Computed values

With r2SCAN molecular dynamics, we obtain for the recoil ejection of InBr from the surface of reconstructed amorphous InGaZnO₄ with OH, then OH replaced by Br at 6.9 per nm² (kick along the outward normal to the group InBr as a whole, which has 3 In-O and 2 In-Br bonds to the surface and whose In lies 1.83 Å below the highest atom, 1.16 nm² cell at 0 K) (remark: not checked against measurements; a learned potential made the glass) an outward translational energy of desorbed InBr₂ (estimated, 8.896 eV recoil) of 0.31 eV and an outward translational energy of desorbed InBr₂ (estimated, 9.529 eV recoil) of 1.21 eV.